First-principles data

Compound  Symmetry  Case  observed  Functional  Remark  Result
monoclinic HgAsP  C2  ε = -3.6% along [010], all other strain components zero  -  DFT (r2SCAN)  -  density of states within about 0.2 eV of the Fermi level 0.288 states/eV per atom
cubic Al2AgCo  Fm-3m  at p = 5 GPa  -  SCAN  -  density of states within about 0.2 eV of the Fermi level 0.552 states/eV per atom; mean Fermi velocity 5.363 10⁵ m/s
tetragonal Cu4Sc3  I4/mmm  biaxially strained by -1.6% in the (001) plane  -  hybrid DFT (HSE06)  -  density of states within about 0.2 eV of the Fermi level 0.395 states/eV per atom; spin polarisation near the Fermi level 23.43 %; largest spin moment on one atom 0.348 μB; energy relative to the unstrained cell 3.359 meV/atom; mean in-plane stress, positive in tension -2.124 GPa
tetragonal Ag5ZrMg4  P4/mmm  -  -  r2SCAN+SOC  -  density of states within about 0.2 eV of the Fermi level 0.460 states/eV per atom
tetragonal Co2Mn2Y  I4/mmm  -  -  DFT (r2SCAN)  doubtful  net magnetic moment 0.00 μB/atom
Mg2Cd3ZnSe6  P2/m  -  -  SevenNet-0 (machine-learned potential)  -  formation energy -0.69 eV/atom
Rb2AgNbO4  I-42m  -  -  SevenNet-0+D3(BJ) (machine-learned potential)  without LO-TO splitting  highest zone-center phonon frequency 773 cm-1
tetragonal SnAlAuSe4  I-4  -  -  PET-MAD-S 1.6 (machine-learned potential)  without LO-TO splitting  highest zone-center phonon frequency 358 cm-1
tetragonal RuTa2Si2  P4/mbm  -  -  PET-OMat-S (machine-learned potential)  -  shear modulus (Hill average) 125.0 GPa; Young's modulus (Hill average) 315.3 GPa; elastic constant C11 387.4 GPa; elastic constant C12 139.4 GPa; elastic constant C13 136.6 GPa; elastic constant C33 375.8 GPa
Ga4Sb3PS4  Cm  -  -  DFT (PBEsol)  -  calculated band gap 0.50 eV
KNaZnCdSbP  P3m1  -  -  DFT (r2SCAN)  -  hole mass (harmonic mean over directions) 0.149 m_e; median energy of the optical transitions 3.412 eV
monoclinic TiNaSe4  P2_1/c  (010) plane strained biaxially by +3%, remaining dimensions unchanged  -  DFT (LDA)  -  energy relative to the unstrained cell 10.11 meV/atom; mean in-plane stress, positive in tension 2.180 GPa
FeCo2In  P4/mmm  -  -  DFT (LDA)  -  orbital moment of the most magnetic element 0.088 μB
rhombohedral Sn2SiGe2  R3m  -  -  hybrid DFT (HSE06)  doubtful  calculated smallest direct gap 0.385 eV
tetragonal CdAgAsS4  I-4  -  -  PET-OMat-S+D3(BJ) (machine-learned potential)  -  shear modulus (Hill average) 8.68 GPa; Young's modulus (Hill average) 23.62 GPa; elastic constant C11 34.66 GPa; elastic constant C12 19.89 GPa; elastic constant C13 28.00 GPa; elastic constant C33 38.81 GPa
orthorhombic AlInPSb  Pmc2_1  -  -  MS2  doubtful: it includes the strain energy of another functional's geometry  formation energy -0.25 eV/atom
pyrochlore lanthanum zirconate  -  (111) plane strained biaxially by +2.4%, remaining dimensions unchanged  -  r2SCAN+SOC  -  energy relative to the unstrained cell 19.41 meV/atom; mean in-plane stress, positive in tension 8.509 GPa
C7H5NO5  P-1  +0.8% biaxial strain in the (100) plane  -  r2SCAN+D3(BJ)  doubtful  mean electron effective mass 3.60 m_e
P4SeO7  P-1  -  -  PET-OMAD-S+D3(BJ) (machine-learned potential)  -  volume 14.6 Å³/atom
WCu4  I4/m  -  -  r2SCAN+rVV10  -  formation energy 0.40 eV/atom
tetragonal Ni2PtCoSi4  I4mm  biaxially strained by +2.4% in the (001) plane  -  hybrid DFT (HSE06)  -  density of states within about 0.2 eV of the Fermi level 0.201 states/eV per atom; energy relative to the unstrained cell 12.16 meV/atom; mean in-plane stress, positive in tension 6.597 GPa
rhombohedral SnMo2B  R3m  -  -  PET-OMat-S (machine-learned potential)  -  shear modulus (Hill average) 77.15 GPa; Young's modulus (Hill average) 199.5 GPa; elastic constant C11 252.5 GPa; elastic constant C12 109.7 GPa; elastic constant C13 115.9 GPa; elastic constant C33 256.6 GPa
monoclinic AgLa3O6  P2/m  -  -  GW (G0W0 from r2SCAN)  -  calculated smallest direct gap 2.827 eV
orthorhombic TiHfSi4  F222  biaxially strained by -2.4% in the (001) plane  -  DFT (r2SCAN)  -  density of states within about 0.2 eV of the Fermi level 0.317 states/eV per atom; mean in-plane stress, positive in tension -9.257 GPa
monoclinic In2Ga3N4Sb  Cm  -  -  DFT (PBEsol)  -  density of states within about 0.2 eV of the Fermi level 0.180 states/eV per atom
cubic Cu3SrGe4O12  Im-3  biaxially strained by +1% in the (001) plane  -  DFT (r2SCAN)  -  net magnetic moment 0.15 μB/atom
cubic SiTe2 (silicon ditelluride)  Pa-3  ε = +1.6% along [111], all other strain components zero  -  r2SCAN+rVV10  -  density of states within about 0.4 eV of the Fermi level 0.570 states/eV per atom
tetragonal PtPd4Mg5  P4/mmm  -  -  DFT (r2SCAN)  -  density 7.911 g/cm³; mean distance to the nearest neighbour 2.726 Å; lattice constant a 3.041 Å; lattice constant c 16.85 Å; mean distance from the Pt site to its 8 nearest neighbours 2.720 Å
tetragonal RhCuCo4Ti2  P4/mmm  at p = 5 GPa  -  PET-OMat-S (machine-learned potential)  -  volume 11.8 Å³/atom
Mg2In3MnS8  R-3m  at 1 GPa  -  hybrid DFT (HSE06)  -  net magnetic moment 0.29 μB/atom
antiperovskite AlTi3N  -  biaxially strained by -1.5% in the (111) plane  unstrained AlTi3N (cubic antiperovskite, Pm-3m): a = 4.11 Å  DFT (r2SCAN)  -  lattice constant a 4.104 Å; density 4.439 g/cm³; mean distance to the nearest neighbour 2.215 Å; shortest distance from N to its first shell of neighbours 2.052 Å; longest distance from N to its first shell of neighbours 2.052 Å; strain normal to the (111) plane 2.013 %
monoclinic CrMg2N3  C2/c  -  -  SOGGA  -  volume 10.9 Å³/atom